[PET-MAD-S 1.6 (machine-learned potential)] Ag4Zn2TiGeSe8 in C2: shear sound speed (polycrystalline) = 1.575 km s⁻¹, elastic Debye temperature θD = 181.1 K
[r²SCAN] AgCsCl3 in I4/mmm, tetragonal, Ba on the Cs site, substituted fraction x = 1/6: DOS within ~0.4 eV of EF = 0.255 states/eV per atom
[r²SCAN+rVV10] TiCu3O4 in Cm: DOS within ~0.4 eV of EF = 0.478 states/eV per atom
[PBEsol] FeCo4Ni in P3m1: minimum optical phonon frequency ω_min at the Γ point (imaginary modes negative) = 64.34 cm-1
[PET-MAD-S 1.6 (machine-learned potential)] Al6Ga2As5Sb3 in Cm, monoclinic, neutral Sb on the As site (site 3 of 5), 48-atom cell, chemical potentials of the pure elements: energy of formation = 0.73 eV
[HSE06] GeSi5 in P-6m2, hexagonal, neutral Si vacancy (site 4 of 5), 48-atom simulation cell, Ge-rich chemical potentials (remark: doubtful: it includes the strain energy of another functional's geometry): energy of formation = 3.12 eV
[HSE06] TaNbP2 in Pc, neutral Nb interstitial, 32-atom cell: theoretical energy gap between occupied and unoccupied states = 0.000 eV
[r²SCAN] Zn6Ag5Au in C2/m, monoclinic: separation of the closest pair of atoms = 2.693 Å
[HISS] Al7Mn8As in I4/mmm, tetragonal, two dopants in close proximity (remark: doubtful: it includes the strain energy of another functional's geometry): pair interaction energy E_int (negative values indicate attraction) = -0.396 eV
[optB88-vdW] HgAg3Nb6 in Amm2, orthorhombic: theoretical band gap = 0.00 eV
[HSE06] wurtz-stannite Cu2MgSiSe4, B on the Si site, substituted fraction x = 1/4: theoretical largest Eg near the Fermi energy = 2.151 eV, theoretical energy gap between occupied and unoccupied states = 0.000 eV
[HISS+SOC] NbLi3O4 in I4/mmm, tetragonal, (100) face, thickness t = 8.2 Å: theoretical band gap = 5.21 eV